First-principles data

Formula, Space group, Theory, Result
ordered Cs0.25K0.25Na0.5Li3SiO4, "I4/m, tetragonal", r2SCAN, rms displacement along one axis at 0 K (Cs) 0.043 Å; rms displacement along one axis at 0 K (K) 0.055 Å; rms displacement along one axis at 0 K (Na) 0.066 Å; rms displacement along one axis at 0 K (Li) 0.088 Å; rms displacement along one axis at 0 K (Si) 0.043 Å; rms displacement along one axis at 0 K (O) 0.061 Å
Ba2Sc2O5, Pbam, r2SCAN, rms displacement along one axis at 0 K (Ba) 0.036 Å; rms displacement along one axis at 0 K (Sc) 0.039 Å; rms displacement along one axis at 0 K (O) 0.061 Å
CsMnP, "P4/nmm, tetragonal", r2SCAN+rVV10, rms displacement along one axis at 0 K (Cs) 0.045 Å; rms displacement along one axis at 0 K (Mn) 0.046 Å; rms displacement along one axis at 0 K (P) 0.052 Å
F7K2RbZn2, "I4/mmm, tetragonal", r2SCAN, rms displacement along one axis at 0 K (Rb) 0.045 Å; rms displacement along one axis at 0 K (K) 0.060 Å; rms displacement along one axis at 0 K (Zn) 0.041 Å; rms displacement along one axis at 0 K (F) 0.068 Å
ZrSe2 (zirconium diselenide), "P2_1/m, monoclinic", r2SCAN, rms displacement along one axis at 0 K (Zr) 0.039 Å; rms displacement along one axis at 0 K (Se) 0.041 Å
AlO3V, "P-1, triclinic", r2SCAN+U, rms displacement along one axis at 0 K (Al) 0.042 Å; rms displacement along one axis at 0 K (V) 0.037 Å; rms displacement along one axis at 0 K (O) 0.050 Å
GeKS4Tb, "P2_1, monoclinic", r2SCAN+rVV10, rms displacement along one axis at 0 K (K) 0.069 Å; rms displacement along one axis at 0 K (Tb) 0.037 Å; rms displacement along one axis at 0 K (Ge) 0.042 Å; rms displacement along one axis at 0 K (S) 0.055 Å
orthorhombic perovskite yttrium scandate, -, r2SCAN, rms displacement along one axis at 0 K (Y) 0.037 Å; rms displacement along one axis at 0 K (Sc) 0.039 Å; rms displacement along one axis at 0 K (O) 0.057 Å